crystal  space group  theory  result
Al8Ag  I4/mmm  DFT-r2SCAN  r2SCAN London penetration depth λ_L in the clean limit, including any SOC correction 26 nm; intrinsic coherence length ξ_0 (r²SCAN, SOC-corrected where applicable) 3701 nm; λ × mean-squared phonon energy from r2SCAN (SOC correction included, if any) 307 meV²; Allen–Dynes logarithmic average frequency 23.3 meV
Ga4RhLa  Cmcm  DFT-r2SCAN  r2SCAN London penetration depth λ_L in the clean limit, including any SOC correction 54 nm; intrinsic coherence length ξ_0 (r²SCAN, SOC-corrected where applicable) 1782 nm; λ × mean-squared phonon energy from r2SCAN (SOC correction included, if any) 82 meV²; logarithmic average phonon frequency ω_log in r2SCAN, including any spin-orbit correction 11.4 meV
Cu2Sr3Si3  Cmcm  DFT-r2SCAN  r2SCAN London penetration depth λ_L in the clean limit, including any SOC correction 91 nm; intrinsic coherence length ξ_0 (r²SCAN, SOC-corrected where applicable) 902 nm; λ × mean-squared phonon energy from r2SCAN (SOC correction included, if any) 178 meV²; logarithmic average phonon frequency ω_log in r2SCAN, including any spin-orbit correction 16.1 meV
Cu4PdSc  F-43m  DFT-r2SCAN  r2SCAN London penetration depth λ_L in the clean limit, including any SOC correction 47 nm; intrinsic coherence length ξ_0 (r²SCAN, SOC-corrected where applicable) 2656 nm; product λ⟨ω²⟩ of EPC constant and mean square phonon frequency 150.2 meV²; logarithmic average phonon frequency ω_log in r2SCAN, including any spin-orbit correction 17.3 meV
CuDy3O  Cmcm  DFT-r2SCAN  r2SCAN London penetration depth λ_L in the clean limit, including any SOC correction 85 nm; intrinsic coherence length ξ_0 (r²SCAN, SOC-corrected where applicable) 905 nm; λ × mean-squared phonon energy from r2SCAN (SOC correction included, if any) 111 meV²; logarithmic average phonon frequency ω_log in r2SCAN, including any spin-orbit correction 12.1 meV
trigonal BaSi2  -  DFT-r2SCAN  r2SCAN London penetration depth λ_L in the clean limit, including any SOC correction 66 nm; intrinsic coherence length ξ_0 (r²SCAN, SOC-corrected where applicable) 6229 nm; λ × mean-squared phonon energy from r2SCAN (SOC correction included, if any) 253 meV²; logarithmic average phonon frequency ω_log in r2SCAN, including any spin-orbit correction 21.3 meV; μ₀H_c(0 K) 1 mT
Al3S4  Fd-3m  DFT-r2SCAN  r2SCAN London penetration depth λ_L in the clean limit, including any SOC correction 53 nm; intrinsic coherence length ξ_0 (r²SCAN, SOC-corrected where applicable) 1879 nm; λ × mean-squared phonon energy from r2SCAN (SOC correction included, if any) 361 meV²; logarithmic average phonon frequency ω_log in r2SCAN, including any spin-orbit correction 20.3 meV; defect-free depairing current density j_dp 1.88 MA/cm²
GaAg4  I4/m  DFT-r2SCAN  r2SCAN London penetration depth λ_L in the clean limit, including any SOC correction 30 nm; intrinsic coherence length ξ_0 (r²SCAN, SOC-corrected where applicable) 5037 nm; λ × mean-squared phonon energy from r2SCAN (SOC correction included, if any) 50 meV²; Allen–Dynes logarithmic average frequency 8.8 meV